Relaxed structures from a DFT study of the reaction Si-H* + Cu(hfac)(vtms) → Si-Cu(vtms)* + Hhfac (ligand exchange on a hydrogen-ended surface; vtms = vinyltrimethylsilane) on Si(100)-(2×1), with one H on each dimer atom

They can include metastable forms, forms that only their symmetry keeps from distorting, and reference structures, such as a clean host or a free molecule. Many lattices were held, and may come from another functional. Learned potentials proposed many of the starting structures, and made any amorphous part.

A slab (5 C, 1 Cu, 35 H and 57 Si atoms), relaxed in r2SCAN+rVV10 with the first 32 atoms held:
98
Lattice="10.8715 0 0 0 10.8715 0 0 0 27.5" pbc="T T F"
H 0.806 0.806 6.006
H 6.239 0.804 6
H 1.912 1.912 6.006
H 7.35 1.914 6
H 3.524 3.524 6.006
H 8.957 3.522 6
H 4.63 4.63 6.006
H 10.068 4.632 6
H 0.804 6.239 6
H 6.242 6.242 6.006
H 7.348 7.348 6.006
H 1.914 7.35 6
H 3.522 8.957 6
H 8.959 8.959 6.006
H 4.632 10.068 6
H 10.066 10.066 6.006
Si 0 0 6.928
Si 5.436 0 6.928
Si 2.718 2.718 6.928
Si 8.154 2.718 6.928
Si 0 5.436 6.928
Si 5.436 5.436 6.928
Si 2.718 8.154 6.928
Si 8.154 8.154 6.928
Si 4.077 1.359 8.287
Si 9.513 1.359 8.287
Si 1.359 4.077 8.287
Si 6.795 4.077 8.287
Si 4.077 6.795 8.287
Si 9.513 6.795 8.287
Si 1.359 9.513 8.287
Si 6.795 9.513 8.287
Si 8.129 0.024 9.643
Si 5.458 2.694 9.641
Si 10.85 2.742 9.642
Si 8.178 5.412 9.642
Si 2.694 5.46 9.643
Si 0.022 8.13 9.641
Si 5.414 8.176 9.644
Si 2.747 10.847 9.64
Si 1.366 1.358 10.907
Si 4.076 4.075 10.915
Si 6.797 6.794 10.916
Si 9.51 9.51 10.913
Si 6.792 1.36 11.082
Si 9.512 4.077 11.083
Si 1.356 6.796 11.081
Si 4.079 9.513 11.085
Si 0.006 0 12.212
Si 2.716 2.718 12.23
Si 5.437 5.433 12.227
Si 8.147 8.159 12.233
Si 8.158 2.712 12.481
Si 10.866 5.443 12.484
Si 2.712 8.157 12.481
Si 5.442 10.867 12.489
Si 9.579 1.25 13.698
Si 3.996 1.43 13.722
Si 1.427 4.001 13.72
Si 6.722 4.151 13.721
Si 4.151 6.719 13.712
Si 9.433 6.885 13.727
Si 6.895 9.453 13.735
Si 1.269 9.591 13.717
Si 2.193 0.511 14.93
Si 0.483 2.206 14.916
Si 4.921 3.229 14.927
Si 3.22 4.932 14.931
Si 7.64 5.95 14.936
Si 5.937 7.655 14.923
Si 10.34 8.692 14.944
Si 8.635 10.404 15.022
H 2.554 0.139 16.331
H 0.098 2.57 16.318
H 5.283 2.859 16.332
H 2.854 5.306 16.331
H 8.007 5.575 16.338
H 5.544 8.01 16.322
H 10.762 8.277 16.317
Cu 8.198 0.474 17.005
H 5.405 10.638 17.01
H 7.62 8.523 17.904
H 6.746 2.256 17.98
C 5.08 10.673 18.056
H 4.646 0.789 18.237
H 4.277 9.937 18.168
C 7.701 1.929 18.39
H 8.487 2.682 18.413
C 7.23 8.613 18.922
C 7.838 0.71 19.008
H 6.483 7.824 19.058
Si 6.477 10.294 19.233
H 8.796 0.523 19.503
H 8.054 8.417 19.615
C 5.886 10.405 21.006
H 5.455 0.515 21.221
H 5.115 9.651 21.198
H 6.702 10.233 21.714

A slab (5 C, 1 Cu, 35 H and 57 Si atoms), relaxed in r2SCAN+rVV10 with the first 32 atoms held:
98
Lattice="10.8715 0 0 0 10.8715 0 0 0 27.5" pbc="T T F"
H 0.806 0.806 6.005
H 6.239 0.804 6
H 1.912 1.912 6.005
H 7.35 1.914 6
H 3.524 3.524 6.005
H 8.957 3.522 6
H 4.63 4.63 6.005
H 10.068 4.632 6
H 0.804 6.239 6
H 6.242 6.242 6.005
H 7.348 7.348 6.005
H 1.914 7.35 6
H 3.522 8.957 6
H 8.959 8.959 6.005
H 4.632 10.068 6
H 10.066 10.066 6.005
Si 0 0 6.928
Si 5.436 0 6.928
Si 2.718 2.718 6.928
Si 8.154 2.718 6.928
Si 0 5.436 6.928
Si 5.436 5.436 6.928
Si 2.718 8.154 6.928
Si 8.154 8.154 6.928
Si 4.077 1.359 8.287
Si 9.513 1.359 8.287
Si 1.359 4.077 8.287
Si 6.795 4.077 8.287
Si 4.077 6.795 8.287
Si 9.513 6.795 8.287
Si 1.359 9.513 8.287
Si 6.795 9.513 8.287
Si 8.128 0.024 9.642
Si 5.458 2.695 9.643
Si 10.85 2.74 9.641
Si 8.178 5.409 9.64
Si 2.694 5.459 9.642
Si 0.022 8.132 9.641
Si 5.413 8.178 9.64
Si 2.743 10.848 9.642
Si 1.359 1.358 10.914
Si 4.075 4.076 10.917
Si 6.796 6.794 10.908
Si 9.51 9.513 10.912
Si 6.792 1.36 11.084
Si 9.512 4.072 11.081
Si 1.358 6.796 11.08
Si 4.082 9.514 11.082
Si 10.862 0.007 12.224
Si 2.718 2.715 12.232
Si 5.434 5.442 12.224
Si 8.149 8.152 12.222
Si 8.156 2.712 12.485
Si 10.867 5.435 12.476
Si 2.717 8.159 12.476
Si 5.442 10.868 12.49
Si 9.571 1.259 13.73
Si 3.999 1.431 13.73
Si 1.429 4 13.717
Si 6.719 4.158 13.711
Si 4.153 6.727 13.718
Si 9.435 6.873 13.712
Si 6.898 9.444 13.723
Si 1.272 9.59 13.703
Si 2.19 0.506 14.926
Si 0.49 2.21 14.927
Si 4.924 3.24 14.924
Si 3.219 4.937 14.926
Si 7.645 5.947 14.93
Si 5.948 7.658 14.928
Si 10.343 8.681 14.915
Si 8.633 10.389 15.023
H 2.536 0.114 16.324
H 0.125 2.582 16.331
H 5.307 2.899 16.326
H 2.849 5.307 16.327
H 8.018 5.563 16.327
H 5.579 8.033 16.331
H 10.77 8.263 16.289
H 5.335 0.376 16.948
Cu 8.28 10.543 17.228
H 7.573 2.502 17.759
C 4.954 0.452 17.972
H 4.155 1.2 17.964
H 4.504 10.359 18.228
C 7.127 2.525 18.76
H 6.402 3.345 18.769
H 9.385 0.687 19.229
Si 6.289 0.913 19.189
H 7.205 9.377 19.238
C 7.571 10.406 19.159
C 8.933 10.568 19.176
H 9.617 9.73 19.301
H 7.916 2.778 19.475
C 5.572 0.985 20.916
H 4.8 1.759 20.976
H 5.108 0.033 21.192
H 6.338 1.215 21.661

A free molecule (5 C, 6 F, 2 H and 2 O atoms), relaxed in r2SCAN+rVV10:
15
pbc="F F F"
H -0.704 -0.72 -1.702
F -1.109 2.547 0.924
C -1.55 2 -0.214
F -1.347 2.877 -1.206
F -2.869 1.799 -0.101
C -0.839 0.692 -0.513
O -1.252 0.134 -1.618
C 0.129 0.171 0.298
C 0.712 -1.067 -0.103
C 1.765 -1.709 0.819
F 1.142 -2.445 1.757
F 2.587 -2.503 0.141
F 2.498 -0.776 1.451
O 0.399 -1.681 -1.131
H 0.437 0.679 1.198
